{"compound": "MnRh4", "space_group": "I4/m", "method": "r2SCAN", "remark": "metallic, and in good metals electrons carry most of the heat", "electronic thermal conductivity by Wiedemann Franz at 300 K (PBEsol) [W/(m K)]": 31, "bulk over shear modulus": 1.85, "longitudinal sound speed [km/s]": 5.91, "transverse sound speed [km/s]": 3.31, "mean sound speed [km/s]": 3.68, "Debye temperature [K]": 458, "minimum lattice thermal conductivity [W/(m K)]": 1.2}